PBEsol predicts that indium as a solute on the (100) face of Cu (Fm-3m) (unreconstructed vicinal (9 -1 1) surface, steps along [011], terrace width 11.4 Å, one In per 7.6 Å of step length, In adatom at a terrace site) (remark: converged only to about 0.04 eV) has a change in the work function from the clean surface's of -0.20 eV.